Relaxed structures from a DFT study of atomic Cl adsorbed on Si-terminated TaSi2(10-12) precovered with 7.9 Cl per nm²

They can include metastable forms and reference structures, such as a clean host or a free molecule. Learned potentials proposed many of the starting structures, and made any amorphous part.

A slab (Cl13Si60Ta27), relaxed in rev-vdW-DF2 with the first 45 atoms held:
100
Lattice="14.3049 0 0 -4.6427 10.6756 0 0 0 22.5" pbc="T T F"
Si 10.787 1.638 6
Si 6.519 2.264 6.038
Si -0.298 5.197 6
Si 9.74 5.822 6.038
Si 2.923 8.755 6
Si -1.344 9.381 6.038
Si 13.721 0.529 6.488
Si 2.636 4.087 6.488
Si 5.857 7.646 6.488
Ta 8.317 0.564 6.88
Si 4.068 1.101 6.86
Ta 11.538 4.123 6.88
Si 7.289 4.66 6.86
Ta 0.454 7.681 6.88
Si 10.509 8.218 6.86
Ta 0.257 3.004 7.31
Ta 3.478 6.563 7.31
Ta 6.698 10.121 7.31
Ta 1.67 0.107 7.74
Ta 4.891 3.665 7.74
Ta 8.112 7.224 7.74
Si 9.069 3.049 7.759
Si -2.015 6.607 7.759
Si 1.205 10.166 7.759
Si 12.182 1.921 8.132
Si 1.098 5.48 8.132
Si 4.319 9.038 8.132
Si 6.761 2.045 8.581
Si 2.493 2.671 8.62
Si 9.981 5.604 8.581
Si 5.714 6.229 8.62
Si -1.103 9.162 8.581
Si 8.935 9.788 8.62
Si 9.695 0.936 9.069
Si -1.389 4.494 9.069
Si 1.831 8.053 9.069
Si 0.042 1.508 9.442
Si 3.263 5.067 9.442
Si 6.483 8.625 9.442
Ta 4.291 0.971 9.461
Ta 7.512 4.53 9.461
Ta 10.733 8.088 9.461
Ta 10.536 3.411 9.891
Ta -0.548 6.97 9.891
Ta 2.672 10.528 9.891
Ta 11.935 0.516 10.27
Si 5.044 3.432 10.309
Ta 0.853 4.074 10.286
Si 8.265 7.014 10.301
Ta 4.094 7.626 10.34
Si -2.788 10.572 10.34
Si 8.184 2.303 10.704
Si 11.352 5.892 10.672
Si 0.298 9.437 10.686
Si 2.67 2.426 11.136
Si 12.826 3.109 11.156
Si 1.715 6.662 11.212
Si 9.148 9.585 11.205
Si 4.914 10.213 11.152
Si 5.877 5.987 11.278
Si 5.725 1.323 11.727
Si 8.884 4.933 11.711
Si -2.248 8.502 11.794
Ta 6.764 8.543 11.928
Ta 0.278 1.421 12.025
Ta 3.469 4.879 12.006
Si -0.86 5.465 12.06
Si 10.42 1.896 12.187
Si 2.444 9.043 12.176
Ta 3.381 0.211 12.446
Ta 6.518 3.751 12.406
Ta 9.734 7.368 12.38
Si 12.239 0.34 12.84
Ta 11.129 4.408 12.77
Ta 0.035 7.976 12.791
Ta 8.03 0.844 12.923
Si 4.48 8.033 12.965
Si 4.154 2.651 13.195
Si 1.156 5.347 13.176
Si 7.395 6.328 13.248
Si -3.724 9.956 13.275
Si 8.805 3.231 13.482
Si 12.855 2.674 13.729
Si 1.665 3.032 13.652
Si -2.289 6.688 13.65
Si 1.013 10.285 13.709
Si 5.53 10.108 13.815
Cl 4.075 6.222 14.167
Cl 9.413 8.648 14.648
Cl 5.561 3.244 14.819
Cl -2.144 10.269 14.831
Cl 1.015 6.84 14.868
Cl 9.933 4.11 15.084
Cl 8.138 1.175 15.348
Cl 7.238 6.256 15.343
Cl 1.923 3.081 15.747
Cl -2.186 6.881 15.74
Cl 12.887 2.149 15.768
Cl 5.973 9.66 15.806
Cl 0.931 10.097 15.796

A slab (Cl13Si60Ta27), relaxed in rev-vdW-DF2 with the first 45 atoms held:
100
Lattice="14.3049 0 0 -4.6427 10.6756 0 0 0 22.5" pbc="T T F"
Si 10.787 1.638 6
Si 6.519 2.264 6.038
Si -0.298 5.197 6
Si 9.74 5.822 6.038
Si 2.923 8.755 6
Si -1.344 9.381 6.038
Si 13.721 0.529 6.488
Si 2.636 4.087 6.488
Si 5.857 7.646 6.488
Ta 8.317 0.564 6.88
Si 4.068 1.101 6.86
Ta 11.538 4.123 6.88
Si 7.289 4.66 6.86
Ta 0.454 7.681 6.88
Si 10.509 8.218 6.86
Ta 0.257 3.004 7.31
Ta 3.478 6.563 7.31
Ta 6.698 10.121 7.31
Ta 1.67 0.107 7.74
Ta 4.891 3.665 7.74
Ta 8.112 7.224 7.74
Si 9.069 3.049 7.759
Si -2.015 6.607 7.759
Si 1.205 10.166 7.759
Si 12.182 1.921 8.132
Si 1.098 5.48 8.132
Si 4.319 9.038 8.132
Si 6.761 2.045 8.581
Si 2.493 2.671 8.62
Si 9.981 5.604 8.581
Si 5.714 6.229 8.62
Si -1.103 9.162 8.581
Si 8.935 9.788 8.62
Si 9.695 0.936 9.069
Si -1.389 4.494 9.069
Si 1.831 8.053 9.069
Si 0.042 1.508 9.442
Si 3.263 5.067 9.442
Si 6.483 8.625 9.442
Ta 4.291 0.971 9.461
Ta 7.512 4.53 9.461
Ta 10.733 8.088 9.461
Ta 10.536 3.411 9.891
Ta -0.548 6.97 9.891
Ta 2.672 10.528 9.891
Ta 11.939 0.506 10.251
Si 5.027 3.462 10.322
Ta 0.86 4.082 10.302
Si 8.274 7.002 10.311
Ta 4.097 7.619 10.309
Si -2.778 10.599 10.366
Si 8.174 2.317 10.679
Si 11.365 5.886 10.679
Si 0.291 9.424 10.691
Si 4.929 10.206 11.115
Si 12.813 3.12 11.188
Si 1.683 6.646 11.22
Si 9.129 9.558 11.194
Si 2.612 2.466 11.346
Si 5.929 6.019 11.271
Si 8.853 4.926 11.746
Si -2.215 8.468 11.701
Si 5.638 1.378 11.754
Ta 6.755 8.546 11.925
Ta 0.193 1.398 12.047
Ta 3.516 4.993 11.961
Si 10.38 1.877 12.104
Si -0.792 5.449 12.072
Si 2.469 8.959 12.07
Ta 6.533 3.761 12.411
Ta 9.776 7.353 12.379
Ta 3.329 0.158 12.587
Si 12.173 0.27 12.82
Ta 7.99 0.814 12.776
Ta 11.089 4.38 12.761
Ta 0.006 7.998 12.847
Si 4.488 8.003 12.907
Si -3.774 9.9 13.145
Si 4.198 2.901 13.203
Si 1.261 5.056 13.225
Si 7.434 6.406 13.269
Si 1.086 10.278 13.441
Si 8.803 3.128 13.476
Si -2.259 6.605 13.661
Si 12.528 2.482 13.812
Si 5.384 10.128 13.81
Si 0.589 3.02 14.1
Cl 4.085 6.3 14.156
Cl 9.661 8.682 14.715
Cl -1.314 9.236 14.731
Cl 3.359 1.636 14.757
Cl 1.033 6.716 14.826
Cl 5.859 3.625 14.863
Cl 6.843 0.356 15.116
Cl 9.823 4.136 15.064
Cl 7.302 6.446 15.36
Cl 12.083 1.669 15.734
Cl -2.164 6.362 15.759
Cl 5.527 9.533 15.819
Cl 0.773 3.044 16.176

A slab (Cl13Si60Ta27), relaxed in rev-vdW-DF2 with the first 45 atoms held:
100
Lattice="14.3049 0 0 -4.6427 10.6756 0 0 0 22.5" pbc="T T F"
Si 10.787 1.638 6
Si 6.519 2.264 6.038
Si -0.298 5.197 6
Si 9.74 5.822 6.038
Si 2.923 8.755 6
Si -1.344 9.381 6.038
Si 13.721 0.529 6.488
Si 2.636 4.087 6.488
Si 5.857 7.646 6.488
Ta 8.317 0.564 6.88
Si 4.068 1.101 6.86
Ta 11.538 4.123 6.88
Si 7.289 4.66 6.86
Ta 0.454 7.681 6.88
Si 10.509 8.218 6.86
Ta 0.257 3.004 7.31
Ta 3.478 6.563 7.31
Ta 6.698 10.121 7.31
Ta 1.67 0.107 7.74
Ta 4.891 3.665 7.74
Ta 8.112 7.224 7.74
Si 9.069 3.049 7.759
Si -2.015 6.607 7.759
Si 1.205 10.166 7.759
Si 12.182 1.921 8.132
Si 1.098 5.48 8.132
Si 4.319 9.038 8.132
Si 6.761 2.045 8.581
Si 2.493 2.671 8.62
Si 9.981 5.604 8.581
Si 5.714 6.229 8.62
Si -1.103 9.162 8.581
Si 8.935 9.788 8.62
Si 9.695 0.936 9.069
Si -1.389 4.494 9.069
Si 1.831 8.053 9.069
Si 0.042 1.508 9.442
Si 3.263 5.067 9.442
Si 6.483 8.625 9.442
Ta 4.291 0.971 9.461
Ta 7.512 4.53 9.461
Ta 10.733 8.088 9.461
Ta 10.536 3.411 9.891
Ta -0.548 6.97 9.891
Ta 2.672 10.528 9.891
Ta 11.937 0.515 10.286
Si 5.044 3.455 10.301
Ta 0.873 4.068 10.34
Si 8.296 7.014 10.34
Ta 4.072 7.633 10.27
Si -2.819 10.549 10.309
Si 8.131 2.333 10.672
Si 11.382 5.878 10.686
Si 0.321 9.419 10.704
Si 9.112 9.543 11.136
Si 12.799 3.103 11.212
Si 5.927 6.027 11.205
Si 1.693 6.654 11.152
Si 4.963 10.226 11.156
Si 2.656 2.428 11.278
Si 5.663 1.374 11.711
Si -2.139 8.44 11.727
Si 8.836 4.943 11.794
Ta 3.543 4.984 11.928
Ta 0.248 1.321 12.006
Ta 6.719 8.537 12.025
Si 10.225 1.907 12.06
Si -0.777 5.485 12.176
Si 2.556 9.013 12.186
Ta 3.298 0.192 12.407
Ta 6.513 3.81 12.38
Ta 9.823 7.328 12.445
Ta 7.908 0.849 12.77
Ta 11.12 4.417 12.79
Si 4.375 7.457 12.839
Ta 0.167 7.961 12.924
Si 1.259 4.474 12.966
Si 12.24 1.789 13.176
Si 4.175 2.769 13.248
Si -3.71 9.768 13.195
Si 7.36 6.397 13.275
Si 0.941 10.348 13.483
Si 8.795 3.13 13.65
Si -2.208 6.726 13.709
Si 4.991 9.791 13.729
Si 8.107 10.15 13.652
Si 2.31 6.55 13.815
Cl 0.854 2.664 14.166
Cl 6.192 5.09 14.648
Cl 8.94 6.71 14.831
Cl -2.303 10.36 14.818
Cl 12.099 3.282 14.868
Cl 6.713 0.552 15.085
Cl 4.017 2.697 15.342
Cl 0.276 8.294 15.348
Cl 8.898 3.322 15.74
Cl 8.365 10.198 15.747
Cl 2.752 6.101 15.805
Cl -2.289 6.537 15.796
Cl 5.024 9.265 15.767

A slab (Cl13Si60Ta27), relaxed in rev-vdW-DF2 with the first 45 atoms held:
100
Lattice="14.3049 0 0 -4.6427 10.6756 0 0 0 22.5" pbc="T T F"
Si 10.787 1.638 6
Si 6.519 2.264 6.038
Si -0.298 5.197 6
Si 9.74 5.822 6.038
Si 2.923 8.755 6
Si -1.344 9.381 6.038
Si 13.721 0.529 6.488
Si 2.636 4.087 6.488
Si 5.857 7.646 6.488
Ta 8.317 0.564 6.88
Si 4.068 1.101 6.86
Ta 11.538 4.123 6.88
Si 7.289 4.66 6.86
Ta 0.454 7.681 6.88
Si 10.509 8.218 6.86
Ta 0.257 3.004 7.31
Ta 3.478 6.563 7.31
Ta 6.698 10.121 7.31
Ta 1.67 0.107 7.74
Ta 4.891 3.665 7.74
Ta 8.112 7.224 7.74
Si 9.069 3.049 7.759
Si -2.015 6.607 7.759
Si 1.205 10.166 7.759
Si 12.182 1.921 8.132
Si 1.098 5.48 8.132
Si 4.319 9.038 8.132
Si 6.761 2.045 8.581
Si 2.493 2.671 8.62
Si 9.981 5.604 8.581
Si 5.714 6.229 8.62
Si -1.103 9.162 8.581
Si 8.935 9.788 8.62
Si 9.695 0.936 9.069
Si -1.389 4.494 9.069
Si 1.831 8.053 9.069
Si 0.042 1.508 9.442
Si 3.263 5.067 9.442
Si 6.483 8.625 9.442
Ta 4.291 0.971 9.461
Ta 7.512 4.53 9.461
Ta 10.733 8.088 9.461
Ta 10.536 3.411 9.891
Ta -0.548 6.97 9.891
Ta 2.672 10.528 9.891
Ta 11.946 0.516 10.266
Si 5.047 3.455 10.317
Ta 0.875 4.069 10.329
Si 8.288 7.004 10.325
Ta 4.084 7.631 10.264
Si -2.82 10.592 10.338
Si 8.158 2.327 10.683
Si 11.365 5.864 10.674
Si 0.316 9.431 10.687
Si 1.706 6.669 11.134
Si 4.926 10.202 11.115
Si 12.798 3.082 11.182
Si 5.925 6.001 11.205
Si 2.669 2.456 11.32
Si 9.099 9.562 11.254
Si -2.164 8.469 11.727
Si 5.638 1.363 11.789
Si 8.865 4.929 11.83
Ta 3.542 5.021 11.934
Ta 0.231 1.388 12.002
Ta 6.675 8.501 11.971
Si -0.819 5.464 12.091
Si 2.549 9.003 12.108
Si 10.333 1.87 12.18
Ta 6.544 3.796 12.387
Ta 9.804 7.335 12.411
Ta 3.293 0.201 12.491
Ta 7.939 0.835 12.765
Ta 11.166 4.404 12.813
Ta 0.134 7.933 12.805
Si 12.146 0.14 12.865
Si 4.356 7.491 12.853
Si 1.242 4.64 12.968
Si 4.198 2.882 13.268
Si 7.383 6.411 13.259
Si -3.827 9.858 13.29
Si 1.011 10.235 13.486
Si -2.288 6.756 13.603
Si 8.822 3.117 13.69
Si 5.115 9.875 13.728
Si 12.369 2.273 13.756
Si 2.253 6.723 13.872
Cl 0.774 2.785 14.176
Cl 6.263 5.13 14.643
Cl 8.907 6.885 14.827
Cl 3.103 0.219 14.893
Cl 6.728 0.48 15.107
Cl -1.009 7.697 15.095
Cl 11.594 5.023 15.241
Cl 4.002 3.099 15.346
Cl 9.816 9.918 15.288
Cl 12.264 1.862 15.801
Cl 8.845 3.225 15.782
Cl 5.425 9.411 15.753
Cl 2.625 6.459 15.914

A slab (Cl13Si60Ta27), relaxed in rev-vdW-DF2 with the first 45 atoms held:
100
Lattice="14.3049 0 0 -4.6427 10.6756 0 0 0 22.5" pbc="T T F"
Si 10.787 1.638 6
Si 6.519 2.264 6.038
Si -0.298 5.197 6
Si 9.74 5.822 6.038
Si 2.923 8.755 6
Si -1.344 9.381 6.038
Si 13.721 0.529 6.488
Si 2.636 4.087 6.488
Si 5.857 7.646 6.488
Ta 8.317 0.564 6.88
Si 4.068 1.101 6.86
Ta 11.538 4.123 6.88
Si 7.289 4.66 6.86
Ta 0.454 7.681 6.88
Si 10.509 8.218 6.86
Ta 0.257 3.004 7.31
Ta 3.478 6.563 7.31
Ta 6.698 10.121 7.31
Ta 1.67 0.107 7.74
Ta 4.891 3.665 7.74
Ta 8.112 7.224 7.74
Si 9.069 3.049 7.759
Si -2.015 6.607 7.759
Si 1.205 10.166 7.759
Si 12.182 1.921 8.132
Si 1.098 5.48 8.132
Si 4.319 9.038 8.132
Si 6.761 2.045 8.581
Si 2.493 2.671 8.62
Si 9.981 5.604 8.581
Si 5.714 6.229 8.62
Si -1.103 9.162 8.581
Si 8.935 9.788 8.62
Si 9.695 0.936 9.069
Si -1.389 4.494 9.069
Si 1.831 8.053 9.069
Si 0.042 1.508 9.442
Si 3.263 5.067 9.442
Si 6.483 8.625 9.442
Ta 4.291 0.971 9.461
Ta 7.512 4.53 9.461
Ta 10.733 8.088 9.461
Ta 10.536 3.411 9.891
Ta -0.548 6.97 9.891
Ta 2.672 10.528 9.891
Ta 11.952 0.511 10.316
Si 5.059 3.452 10.316
Ta 0.879 4.087 10.288
Ta 4.084 7.637 10.266
Si -2.804 10.561 10.326
Si 8.309 7.026 10.356
Si 8.176 2.329 10.679
Si 11.413 5.876 10.701
Si 0.323 9.425 10.674
Si 1.704 6.62 11.113
Si 4.907 10.205 11.127
Si 5.87 5.99 11.201
Si 2.667 2.455 11.304
Si 12.752 3.071 11.303
Si 9.134 9.536 11.276
Si 5.694 1.36 11.701
Si 8.876 4.91 11.662
Si -2.221 8.487 11.826
Ta 0.278 1.403 11.978
Ta 3.502 4.964 11.953
Ta 6.66 8.536 11.979
Si 10.349 1.934 12.136
Si -0.672 5.427 12.186
Si 2.525 9.016 12.181
Ta 3.373 0.215 12.398
Ta 6.57 3.797 12.387
Ta 9.769 7.277 12.583
Ta 7.93 0.861 12.766
Ta 11.1 4.546 12.834
Ta 0.154 7.988 12.784
Si 1.144 3.884 12.912
Si 4.281 7.416 12.87
Si 11.878 0.306 13.016
Si 7.293 6.337 13.108
Si 4.197 2.774 13.26
Si -3.651 10.039 13.278
Si 0.964 10.336 13.599
Si 8.918 3.101 13.668
Si 1.918 6.208 13.688
Si -2.013 6.779 13.682
Si 4.98 9.735 13.723
Si 13.427 1.711 14.208
Cl 6.401 5.108 14.696
Cl 9.658 5.701 14.658
Cl 9.49 8.811 14.693
Cl -2.1 10.53 14.831
Cl 12.331 3.516 14.85
Cl 6.741 0.814 15.06
Cl 0.598 8.736 15.222
Cl 3.902 2.819 15.337
Cl 9.148 2.794 15.747
Cl 2.265 5.907 15.732
Cl -1.926 6.849 15.775
Cl 5.251 9.319 15.771
Cl -0.416 1.146 16.148

A slab (Cl12Si60Ta27), relaxed in rev-vdW-DF2 with the first 45 atoms held:
99
Lattice="14.3049 0 0 -4.6427 10.6756 0 0 0 22.5" pbc="T T F"
Si 10.787 1.638 6
Si 6.519 2.264 6.038
Si -0.298 5.197 6
Si 9.74 5.822 6.038
Si 2.923 8.755 6
Si -1.344 9.381 6.038
Si 13.721 0.529 6.488
Si 2.636 4.087 6.488
Si 5.857 7.646 6.488
Ta 8.317 0.564 6.88
Si 4.068 1.101 6.86
Ta 11.538 4.123 6.88
Si 7.289 4.66 6.86
Ta 0.454 7.681 6.88
Si 10.509 8.218 6.86
Ta 0.257 3.004 7.31
Ta 3.478 6.563 7.31
Ta 6.698 10.121 7.31
Ta 1.67 0.107 7.74
Ta 4.891 3.665 7.74
Ta 8.112 7.224 7.74
Si 9.069 3.049 7.759
Si -2.015 6.607 7.759
Si 1.205 10.166 7.759
Si 12.182 1.921 8.132
Si 1.098 5.48 8.132
Si 4.319 9.038 8.132
Si 6.761 2.045 8.581
Si 2.493 2.671 8.62
Si 9.981 5.604 8.581
Si 5.714 6.229 8.62
Si -1.103 9.162 8.581
Si 8.935 9.788 8.62
Si 9.695 0.936 9.069
Si -1.389 4.494 9.069
Si 1.831 8.053 9.069
Si 0.042 1.508 9.442
Si 3.263 5.067 9.442
Si 6.483 8.625 9.442
Ta 4.291 0.971 9.461
Ta 7.512 4.53 9.461
Ta 10.733 8.088 9.461
Ta 10.536 3.411 9.891
Ta -0.548 6.97 9.891
Ta 2.672 10.528 9.891
Ta 11.941 0.513 10.258
Si 5.038 3.47 10.32
Ta 0.859 4.071 10.29
Si 8.273 7.009 10.309
Ta 4.099 7.622 10.309
Si -2.803 10.568 10.339
Si 8.181 2.319 10.685
Si 11.38 5.883 10.672
Si 0.291 9.439 10.682
Si 4.929 10.209 11.124
Si 12.799 3.113 11.191
Si 1.693 6.639 11.218
Si 9.145 9.582 11.227
Si 2.638 2.466 11.276
Si 5.934 6.03 11.284
Si 5.672 1.378 11.742
Si 8.858 4.933 11.744
Si -2.176 8.46 11.808
Ta 6.757 8.555 11.932
Ta 0.215 1.414 12.048
Ta 3.528 4.979 11.957
Si 10.371 1.888 12.107
Si -0.786 5.473 12.116
Si 2.479 9 12.06
Ta 3.344 0.214 12.421
Ta 6.536 3.772 12.423
Ta 9.779 7.367 12.367
Si 12.166 0.299 12.832
Ta 7.985 0.815 12.793
Ta 11.096 4.407 12.775
Ta 0.121 7.949 12.868
Si 4.476 7.983 12.907
Si 1.242 4.618 12.973
Si -3.669 9.933 13.149
Si 4.18 2.833 13.177
Si 7.44 6.419 13.278
Si 1.008 10.276 13.443
Si 8.809 3.148 13.492
Si -2.264 6.649 13.663
Si 5.373 10.113 13.814
Si 12.516 2.51 13.874
Si 0.548 2.834 14.22
Cl 3.956 6.304 14.16
Cl 3.4 1.454 14.734
Cl 9.714 8.728 14.689
Cl 5.817 3.625 14.857
Cl 0.945 7.434 15.01
Cl 6.81 0.354 15.103
Cl 9.839 4.184 15.075
Cl 7.283 6.459 15.366
Cl 12.036 1.688 15.787
Cl -2.176 6.784 15.754
Cl 5.518 9.524 15.824
Cl 0.872 2.958 16.257
